Calculated properties

Formula & Case & Functional & Work function φ [eV] \\
\hline
NbWS$_{2}$Te$_{2}$ & two-dimensional structure & PBE & 5.59 \\